First-principles data

orthorhombic SrO₂ [No. 63]
functional: HISS
calculated largest eigenvalue gap in the neighborhood of the Fermi level: 5.364 eV
calculated E_gap (HOMO-LUMO): 5.364 eV

triclinic CdSb₆S₈I₄ [No. 2]
functional: DFT (r2SCAN)
calculated largest eigenvalue gap in the neighborhood of the Fermi level: 1.688 eV
calculated E_gap (HOMO-LUMO): 1.688 eV

La2Hf3O9 [I23], neutral Hf vacancy, 28-atom cell
functional: hybrid DFT (HSE06)
calculated largest eigenvalue gap in the neighborhood of the Fermi level: 1.843 eV
calculated E_gap (HOMO-LUMO): 1.299 eV
M_tot per cell: 4 μB
highest spin moment of any atom: 0.882 μB

monoclinic WMo₃Se₇Te [No. 6]
functional: hybrid DFT (HSE06)
calculated largest eigenvalue gap in the neighborhood of the Fermi level: 1.311 eV
calculated E_gap (HOMO-LUMO): 1.311 eV

monoclinic KInGe₂O₆ [No. 15], sulfur-for-oxygen substitution (SO) (site 2 of 3), site fraction 1/24
functional: hybrid DFT (HSE06)
calculated largest eigenvalue gap in the neighborhood of the Fermi level: 3.429 eV
calculated E_gap (HOMO-LUMO): 3.429 eV

rhombohedral AgNO₃ [No. 167], mercury-for-silver substitution (HgAg), site fraction 1/6
functional: PBE0
remark: doubtful
calculated largest eigenvalue gap in the neighborhood of the Fermi level: 1.727 eV

BiSeBr, sheet
functional: sX-LDA
calculated largest eigenvalue gap in the neighborhood of the Fermi level: 1.951 eV
calculated E_gap (HOMO-LUMO): 1.951 eV

Mg₂Al₂S₂Se₃, neutral aluminum-on-magnesium antisite defect (AlMg) in a sheet, 36 atoms per supercell
functional: hybrid DFT (HSE06)
calculated largest eigenvalue gap in the neighborhood of the Fermi level: 2.143 eV
calculated E_gap (HOMO-LUMO): 0.000 eV